Computed values

4H-silicon carbide (space group P63mc), C(i)–Si(C), 4H polytype, charge +1, spin 1/2, on the quasi-cubic site of C, about Cs symmetry, nucleus: Si with 4 C at 1.85 to 1.88 Å, 2.76 Å from the atom with the most spin, mean of 2 alike by PBEsol on HSE06 geometries (remark: this charge is never the stable one; the isotropic part lacks core polarization) → Fermi-contact hyperfine coupling a for silicon-29 -85.6 MHz, ²⁹Si anisotropic hyperfine parameter b (with A∥ = a + 2b) -7.93 MHz
reaction Al(dmap)(CH3)* → Al(dmap)* + CH3* on Al-terminated NiAl(100), dmap: 1-dimethylamino-2-propoxide by r2SCAN+rVV10//rev-vdW-DF2 (remark: this method puts whole depositions too far uphill) → surface reaction energy ΔE, each adsorbate in its own cell -0.49 eV
amorphous In-Ga-O with In:Ga = 1:2, O atom (bonded to 1 In and 2 Ga; 1.86 Å from the defect) at an O vacancy holding two H (charge +2; as one H on metal and a hydroxyl; the missing O was bonded to 2 Ga; nearest metals Ga at 1.8 Å, Ga at 2.0 Å, Ga at 2.7 Å, In at 3.3 Å and In at 3.5 Å) by r²SCAN (remark: such values missed their lab check; a learned potential made the glass) → electric quadrupole coupling constant C_Q of the O-17 nucleus 4.17 MHz, EFG asymmetry parameter η 0.54
Al (aluminum) (space group Fm-3m), Br bound to a monovacancy, Br next to 12 Al, including the vacancy's formation, Br taken from Br2 gas by r2SCAN+rVV10 on rescaled r2SCAN geometries (remark: not checked against measurements) → heat of solution without zero-point correction 2.02 eV, solution energy with zero-point vibrational energy (ZPVE) evaluated at the r2SCAN level 2.03 eV
gas-phase conversion of SiH2I2 to SiHI2SiCl3 via silylation by Si2Cl6 with release of SiHCl3 by ωB97X-D3(BJ) → Si-Si distance (new bond in the first product) 2.31 Å, Si-Si Mayer bond order (new bond in the first product) 0.91, Hirshfeld charge of the reaction-site Si atom in the first product 0.15 e, Si-H distance (new bond, second product) 1.47 Å, MBO(Si–H) for the new bond in the second product 0.94, partial atomic charge of silicon in the second product (Hirshfeld method) 0.35 e
elementary step HCl* → Cl* + H* over the silicon-terminated (112) facet of tetragonal WSi2 with nitrogen preadsorbed at 7.2 atoms nm⁻², 1.24 nm² cell by harmonic transition-state theory on optB88-vdW//rev-vdW-DF2 (remark: the same calculation in rev-vdW-DF2 missed its lab check on clean surfaces' barriers; the surface itself rearranges; the saddle has no imaginary mode on a rigid slab) → log₁₀(k_−1/s⁻¹), reverse step, per site with θ = 1 for each reacting adsorbate, T = 300 °C -3.9
amorphous In-Zn-O with In:Zn = 1:5, O atom (bonded to 2 In and 1 Zn; to 2 In and 2 Zn without the defect; 3.16 Å from the defect) at interstitial H (charge -1; as H on metal; nearest metals Zn at 1.7 Å, In at 1.9 Å, In at 2.8 Å, Zn at 2.8 Å and Zn at 2.9 Å) by HSE06 on r2SCAN geometries (remark: such values missed their lab check; a learned potential made the glass; usually not the lowest form at this charge) → electric quadrupole coupling constant C_Q of the O-17 nucleus 2.38 MHz
the reaction ScBr3* + Si* → ScBr2* + SiBr* on Sc/Si-terminated ScSi(010) (axes c < a < b) by harmonic transition-state theory on r2SCAN+rVV10//rev-vdW-DF2 (remark: the same calculation in rev-vdW-DF2 missed its lab check on barriers; an adsorbate has partly split) → log₁₀(k_−1/s⁻¹), reverse step, per site with θ = 1 for each reacting adsorbate, T = 300 °C 10.6
Zn0.67Mg0.33O in the zinc blende structure with sodium occupying 8.33% of the cation sites and compensating vacancies at 4.17% of the oxygen sites, stress-free, one quasi-random Zn28Mg16Na4O46 cell by r2SCAN+rVV10 → mean atomic charge of Zn from Bader analysis 1.25 e, mean atomic charge of Mg from Bader analysis 1.73 e, mean atomic charge of Na from Bader analysis 0.85 e, mean atomic charge of O from Bader analysis -1.43 e
short-circuited asymmetric capacitor of tetragonal BaTiO3 (001) (P4mm) on SrRuO3(001) with SrO termination, topped by Pd(001), 17 cation planes thick, ending in TiO2, cubic perovskite SrRuO3 and fcc Pd strained to fit the film, abrupt single-domain model, polarized away from the top interface, reached by spontaneous reversal from the opposite polarity, at the interface that the polarization points away from by r2SCAN+rVV10 (remark: not checked against measurements) → density of atomic contacts across the interface between film-side O and electrode-side Pd 12.7 per nm², smallest interatomic separation between film-side O and electrode-side Pd 2.12 Å, average O–Pd contact length (O in the film, Pd in the electrode) 2.12 Å, density of atomic contacts across the interface between film-side Ti and electrode-side Pd 25.4 per nm², smallest interatomic separation between film-side Ti and electrode-side Pd 2.97 Å, average Ti–Pd contact length (Ti in the film, Pd in the electrode) 2.97 Å
amorphous H12Si108 (a-Si:H, 10 at.% H), one Xe atom, at one cell's bottleneck, in a ring of 15 Si atoms, centred 1.26 Å from the nearest atom of the undisturbed glass, closest contact Xe to H 2.64 Å by rev-vdW-DF2 on r2SCAN+rVV10 geometries (remark: not checked against measurements; a learned potential made the glass) → E_TS − E_gas for permeation (TS: highest point of the easiest path through the glass, gas: free-gas reference state) 4.29 eV, activation energy for diffusion, from the most stable site to the top of the easiest path through the glass 3.07 eV
SnF3-NHSn(OH)3 + HF/H3O⁺ reaction (aq, Sn–N cleavage, cluster model of oxidized Sn nitride surface), 3 further explicit waters, etchant at 1 mol/L, its parts already together, a path on which the metal first binds the new group by ωB97M-V/SMD//B3LYP-D4 (remark: this method missed its lab check; the metal has fewer neighbors than in many solids, so may react far more easily than its film; the metal may hold too few waters; ωB97M-V's barriers on metals are below measured ones; forms with a further bridge, which can be much lower, were left out) → overall free-energy barrier ΔG‡ (25 °C, largest climb from the reactants or any earlier minimum) 88.1 kJ/mol, log10(k_Eyring/s⁻¹) per bond at 25 °C with 1 mol/L pre-associated etchant -2.6
abstraction reaction Ni(TMEDA)Cl2 + F -> Ni(CH3N(CH2)CH2CH2N(CH3)CH3)Cl2 + HF (gas phase), tmeda: tetramethylethylenediamine by PW6B95-D3(BJ)//ωB97X-D3(BJ) (remark: the same calculation in ωB97M-V missed its lab check on activation energies; spin-contaminated; part of the path wasn't followed, so the barrier may be higher) → ΔH‡(298 K) relative to separated reactants on the doublet surface -82.2 kJ/mol
hexagonal gallium(III) nitride, Sn(Ga)–Cd(Ga), charge +1, spin 1/2, about Cs symmetry, nucleus: Cd with 4 N at 2.13 to 2.25 Å, part of the defect, 2.25 Å from the atom with the most spin by PBEsol on HSE06 geometries → integrated spin magnetization in the atom's Voronoi volume 0.035 electrons
Pca2_1 Hf0.5Zr0.5O2(111) ferroelectric capacitor with Rh(111) electrodes under short-circuit boundary conditions, 6 cation planes thick, ordered alloy, fcc Rh strained to fit the film, abrupt single-domain model, polarization counted from cubic fluorite, with 1/2 O removed and 1/2 F added for each outermost cation at its top interface, polarized toward the top interface by PBEsol on r2SCAN+rVV10 geometries (remark: not checked against measurements) → internal electric field along the film normal (positive along the polarization) -0.3 MV/cm
SiGe (F-43m) with Zn on 3.12% of the Ge sites (7.3×10²⁰ cm⁻³), ordered alloy, periodic array of neutral dopants, at the undoped r2SCAN lattice, no spin-orbit coupling by r²SCAN (remark: not checked against measurements; the band is ill-defined at some k-points) → band velocity renormalization v/v_undoped at the Fermi surface (corrected for Brillouin-zone folding) 0.96, Fermi-surface spectral weight of the unfolded band 70 %, Zn-derived fraction of the band at the Fermi level E_F 9.4 %, percentage contribution of the replaced atom to the undoped band at the Fermi level 1.9 %
OH-terminated α-cristobalite SiO2(101) bearing 4.9 single Si–OH groups per square nanometer, Cl atom (in ClCrO2; bonded to Cr) of the adsorbed product of the step O-H* + CrO2Cl2 → O-CrO2Cl* + HCl, coverage 0.61 per nm² by r2SCAN ΔSCF on r2SCAN+rVV10 geometries (remark: its lab check passed, but had no case like this; the product may have lower forms; less sure, as electrons probably drifted into a level that the hole pulls down) → Cl 2p3/2 BE (vs. E_vac of the adsorbate-free surface, one-point calibration to experiment) 205.83 eV
Ge(100)-(2×1) surface made up of H–Ge–Ge–OH dimers with all OH groups on one side of the row, band of the rock of CH3 bonded to C (mixed with the rock of CH3 bonded to N; C-C stretch of CH3 bonded to C; the higher in wavenumber of 2 such; 4 modes per cell) at the reacting site after the step O-H* + Hf(NEtMe)4 → O-Hf(NEtMe)3* + HNEtMe, 1.3 nm² cell by r2SCAN+rVV10 (remark: the product may have lower forms) → contribution of the assigned motion to the band 35 %
alpha-aluminium oxide (space group R-3c), La(Al)–Ga(Al), charge -1, spin 1/2, about C1 symmetry, nucleus: O with 3 Al at 1.84 to 1.97 Å, 2.28 Å from the atom with the most spin by DD-PBE0 on HSE06 geometries (remark: this charge is never the stable one) → ¹⁷O isotropic hyperfine coupling constant -46.7 MHz, axial component of the ¹⁷O hyperfine tensor, (A∥ − A_iso)/2 -5.08 MHz, ¹⁷O quadrupolar coupling constant C_Q 2.96 MHz, integrated spin magnetization in the atom's Voronoi volume 0.036 electrons
amorphous In-Ga-O with In:Ga = 1:5, O atom (bonded to 2 In and 2 Ga; 3.05 Å from the defect) at an O vacancy holding one H (charge +1; as H on metal; the missing O was bonded to 1 In and 2 Ga; nearest metals Ga at 1.7 Å, In at 2.1 Å, Ga at 2.3 Å, Ga at 3.2 Å and Ga at 3.4 Å) by HSE06 on r2SCAN geometries (remark: such values missed their lab check; a learned potential made the glass) → electric quadrupole coupling constant C_Q of the O-17 nucleus 2.19 MHz
bare Co(0001) surface, ordered monolayer of the alkyne C20H38 (R-C≡CH → RCC* + ½ H2, R = octadecyl), 5.44 molecules per nm², 2 per cell by r2SCAN+rVV10 on rev-vdW-DF2 geometries (remark: not checked against measurements; uncertain by about 0.2 μB) → adsorption-induced change in the spin magnetic moment of the ferromagnetic slab -0.5 μB per molecule
surface reaction Hf(NH3)Cl_ads → Hf(NH3)_ads + Cl_ads on HfN(100), Hf/N termination by harmonic transition-state theory on r2SCAN+rVV10//rev-vdW-DF2 (remark: the same calculation in rev-vdW-DF2 missed its lab check on barriers; a lower minimum than the products' lies just after the saddle) → log₁₀(k_−1/s⁻¹), reverse step, per site with θ = 1 for each reacting adsorbate, T = 300 °C 10.8
otherwise H-passivated Si(001)-(2×1) surface, band of the symmetric Si-H stretch of SiH3 bonded to Si (one mode per cell) at the reacting site after the step Si2H6(g) → SiH3* + SiH3* (at the two atoms of one dimer (bare Si and bare C)), 2.4 nm² cell by PBEsol (remark: not checked against measurements; the product may have lower forms; rough, from few k-points) → I_IR per cell (in-plane, x + y) 51 km/mol
pre-reactive complex for the protonolysis reaction Ta(CH3O)3F2 + CH3OH → Ta(CH3O)4F + HF in the gas phase, singlet by ωB97M-V//ωB97X-D3(BJ) (remark: not checked against measurements) → relative enthalpy ΔH at 298 K (isolated reactants taken as zero) -76.6 kJ/mol